Computed values

| crystal | symmetry | theory | Fermi-level limit for hole doping measured upward from the top of the valence band [eV] | n-type doping limit (E_CBM − E_F) [eV] |
|---|---|---|---|---|
| aluminum selenide (Al₂Se₃) | No. 9 | r2SCAN with HSE06 band edges | -0.10 | 0.52 |